Computed values

rhombohedral Mg1 N2 Si1 (R3m), +3% biaxial strain in the (0001) plane by LDA => electron effective mass m* 0.25 m₀
tetragonal Hg3 Se1 Te3 Zn1 (P4/mmm) by PBEsol => volume per atom 25.2 Å^3/atom
orthorhombic C5 Ge1 Sn6 (Pmm2) by r²SCAN => formation energy from the elements 0.71 eV per atom
trigonal Al1 Ga2 P3 (P3m1), +2% biaxial strain in the (0001) plane by PBEsol => volume per atom 20.8 Å^3/atom
trigonal C7 Ge3 Sn2 (P3m1) by r²SCAN => calculated density 5.822 g/cm^3, average distance from each atom to its closest neighbor 1.808 Å, a-axis length 3.048 Å, c 19.11 Å, mean distance d_avg of the 4 nearest atoms from the C site 1.868 Å
monoclinic B1 In3 N6 Sc2 (Cm) by PBE => calculated density 5.317 g/cm^3, average distance from each atom to its closest neighbor 1.951 Å, a-axis length 12.27 Å, unit-cell parameter b 3.515 Å, c 7.810 Å, conventional unit-cell parameter β 101.1 deg
monoclinic Ge1 N2 O1 Si1 (P2₁), +2.4% biaxial strain in the (001) plane, other dimensions held by PBEsol => directional harmonic mean hole mass ⟨1/mh*⟩⁻¹ 3.728 m₀, E_strain 12.57 meV atom⁻¹, mean in-plane stress σ∥ (positive = tensile) 6.539 GPa
monoclinic O10 Ta3 V1 (Pm), at 10 GPa by GLLB-SC (remark: doubtful) => electron effective mass m* 2.78 m₀